Calculated properties

* a-HfO2 slab with 6.7 surface OH per nm², reaction O-H* + Hf(NEtMe)4 → O-Hf(NEtMe)3* + HNEtMe (Hf(NEtMe)4 = tetrakis(ethylmethylamido)hafnium) at a full inhibitor layer of (dimethylamino)trimethylsilane (bound by SiMe3(NMe2) + H* → SiC3H9* + C2H7N; 2.5 per nm²), at a gas pressure of 10 Pa, in a 1.19 nm² simulation cell: transition-state theory on optB88-vdW//r2SCAN+rVV10 (remark: not checked against measurements; a surface atom is drawn up, over an unknown barrier; one patch of a glass that a learned potential made; other bonds change too; with estimated vibrations) log10 of the first-order rate constant for desorption of the gaseous product in s⁻¹ at 250 °C 9.4
* amorphous Si3N4 (4.3 NH2 and 4.3 NH per nm²) with WF6 chemisorbed at a surface N-H site as N-WF5* after loss of HF, reaction WF5* + H2 → WHF4* + HF, at a gas pressure of 10 Pa, in a 1.16 nm² simulation cell: transition-state theory on r2SCAN+rVV10 (remark: not checked against measurements; its edge-sharing tetrahedra may be unusually reactive; one patch of a glass that a learned potential made; the precursor's own reaction is doubtful; the slab has a lower form) log10 of the first-order rate constant for desorption of the gaseous product in s⁻¹ at 250 °C 9.2, log10 of the reaction probability at 250 °C -15.2
* a-SiO2 slab with 4.1 surface OH per nm², reaction O-H* + Ru(EtCp)2 → O-Ru(EtCp)* + EtCpH (Ru(EtCp)2 = bis(ethylcyclopentadienyl)ruthenium) at a full inhibitor layer of 1,3-dimethylimidazol-2-ylidene (bound by IMe + H* → C5H9N2*; 0.7 per nm²), at a gas pressure of 10 Pa, in a 1.45 nm² simulation cell: transition-state theory on HSE06-D3(BJ)//r2SCAN+rVV10 (remark: not checked against measurements; one patch of a glass that a learned potential made; the slab has a lower form; with estimated vibrations) log10 of the first-order rate constant for desorption of the gaseous product in s⁻¹ at 250 °C 5.4
* Si(100) (2×1) reconstructed surface with every dimer atom capped by one H, reaction Si-H* + MoO2Cl2 → Si-Cl* + MoHO2Cl, at a gas pressure of 10 Pa, in a 1.18 nm² simulation cell: transition-state theory on HSE06-D3(BJ)//r2SCAN+rVV10 (remark: not checked against measurements; a lower, reacted state exists) log10 of the first-order rate constant for desorption of the gaseous product in s⁻¹ at 250 °C 12.2